Simulation summary

We ran DFT-HSE06 on Sc on Hf's site next to Sr on Hf's site in HfZrO4 (space group Pc) (polar orthorhombic phase, Hf and Zr in alternate (001) planes, charge 0, spin 1/2, about C1 symmetry, nucleus: Zr with 7 O at 2.01 to 2.29 Å, 4.04 Å from the atom with the most spin) (remark: a lower, rearranged state exists; the isotropic part is numerically unsure by about 3 MHz; the isotropic part lacks core polarization) and found that its ⁹¹Zr isotropic hyperfine coupling constant is -19.1 MHz.